(NH₄)₂V(NH₃)Cl₅ (space group Pnma) was studied in r2SCAN+U+rVV10, where its vanadium electric field gradient (Vzz) equals -7.68 ×10²¹ V/m², its electric field gradient asymmetry η at the vanadium nucleus equals 0.28, its magnitude of the V quadrupole coupling constant equals 9.66 MHz and its highest zero-field quadrupole resonance frequency of the V nuclei equals 2.05 MHz.
ThPd (space group Pnma) was studied in r2SCAN meta-GGA, where its thorium electric field gradient (Vzz) equals 21.6 ×10²¹ V/m², its electric field gradient asymmetry η at the thorium nucleus equals 0.09, its magnitude of the Th quadrupole coupling constant equals 1624 MHz, its highest zero-field quadrupole resonance frequency of the Th nuclei equals 486 MHz, its palladium electric field gradient (Vzz) equals 7.23 ×10²¹ V/m² and its electric field gradient asymmetry η at the palladium nucleus equals 0.21.
Within r2SCAN+U, BaDyFe₂O₅ (space group Pmma) is found to have a barium electric field gradient (Vzz) of 7.92 ×10²¹ V/m², an electric field gradient asymmetry η at the barium nucleus of 0.22, a magnitude of the Ba quadrupole coupling constant of 45.2 MHz and a highest zero-field quadrupole resonance frequency of the Ba nuclei of 22.8 MHz.
Within r2SCAN meta-GGA, Na₂CdPdF₆ (space group P2₁/c) is found to have a sodium electric field gradient (Vzz) of 1.06 ×10²¹ V/m², an electric field gradient asymmetry η at the sodium nucleus of 0.33, a magnitude of the Na quadrupole coupling constant of 2.67 MHz, a highest zero-field quadrupole resonance frequency of the Na nuclei of 1.36 MHz, a cadmium electric field gradient (Vzz) of -15.7 ×10²¹ V/m² and an electric field gradient asymmetry η at the cadmium nucleus of 0.42.
Within r2SCAN+U, Fr2CeAgI6 (space group Fm-3m) is found to have a francium electric field gradient (Vzz) of 0.00 ×10²¹ V/m², a silver electric field gradient (Vzz) of 0.00 ×10²¹ V/m², a cerium electric field gradient (Vzz) of 0.00 ×10²¹ V/m², an iodine electric field gradient (Vzz) of 18.6 ×10²¹ V/m², an electric field gradient asymmetry η at the iodine nucleus of 0.00 and a magnitude of the I quadrupole coupling constant of 309 MHz.
CeAgAsO (space group P4/nmm) was studied in r2SCAN meta-GGA, where its silver electric field gradient (Vzz) equals 0.13 ×10²¹ V/m², its electric field gradient asymmetry η at the silver nucleus equals 0.00, its arsenic electric field gradient (Vzz) equals 5.40 ×10²¹ V/m², its electric field gradient asymmetry η at the arsenic nucleus equals 0.00, its magnitude of the As quadrupole coupling constant equals 40.6 MHz and its highest zero-field quadrupole resonance frequency of the As nuclei equals 20.3 MHz.
Within r2SCAN meta-GGA, Hf2Rh5Ge (space group Pbam) is found to have a hafnium electric field gradient (Vzz) of -5.47 ×10²¹ V/m², an electric field gradient asymmetry η at the hafnium nucleus of 0.33, a magnitude of the Hf quadrupole coupling constant of 445 MHz, a highest zero-field quadrupole resonance frequency of the Hf nuclei of 94.4 MHz, a germanium electric field gradient (Vzz) of 6.20 ×10²¹ V/m² and an electric field gradient asymmetry η at the germanium nucleus of 0.55.
Within r2SCAN meta-GGA, ZrNiPt₆ (space group C2/m) is found to have a zirconium electric field gradient (Vzz) of 1.45 ×10²¹ V/m², an electric field gradient asymmetry η at the zirconium nucleus of 0.07, a magnitude of the Zr quadrupole coupling constant of 6.17 MHz, a highest zero-field quadrupole resonance frequency of the Zr nuclei of 1.85 MHz, a nickel electric field gradient (Vzz) of 6.55 ×10²¹ V/m² and an electric field gradient asymmetry η at the nickel nucleus of 0.13.